1. AgHf (space group P4/nmm, #129): PBE cell volume per atom 19.7 Å³/atom